Computed values

Q: What does DFT-PBEsol give for gadolinium iron garnet (Gd3Fe5O12) (remark: doubtful: the run may have ended in a false, metastable or unconverged electronic or spin state)?
A: The bulk modulus K is 173 GPa.

Task: estimate the PET-MAD-S 1.6 (machine-learned potential) result for Pb6SSe2Te3 [C2/m].
Answer: bulk modulus K 44 GPa

Q: What does DFT-PBEsol give for Ca4As2BrI [R-3m]?
A: The bulk modulus K is 34 GPa.

Q: What does SevenNet-l3i5 (machine-learned potential) give for Ti6InSn [Pm-3]?
A: The bulk modulus K is 118 GPa.

Q: What does PET-OMat-S (machine-learned potential) give for Ag2Ni5 [I4/mmm]?
A: The bulk modulus K is 151 GPa.

Q: What does SevenNet-l3i5 (machine-learned potential) give for Ca2Sn3O8 [C2/m]?
A: The bulk modulus K is 106 GPa.

Q: What does DFT (r2SCAN) give for WNbPt2 [Cmmm]?
A: The bulk modulus K is 284 GPa.

Task: estimate the DFT (r2SCAN) result for PuRu2 [P63/mmc] (remark: doubtful).
Answer: bulk modulus K 169 GPa

Task: estimate the DFT-PBEsol result for Ba2AuN [R-3m].
Answer: bulk modulus K 43 GPa

Q: What does SevenNet-0 (machine-learned potential) give for Ga3Se3S [R-3m]?
A: The bulk modulus K is 53 GPa.

Q: What does DFT-PBEsol give for VCu6In [P4/mmm] (remark: not the ground state)?
A: The bulk modulus K is 145 GPa.

Q: What does DFT-PBEsol give for KTaN2 [Fd-3m]?
A: The bulk modulus K is 105 GPa.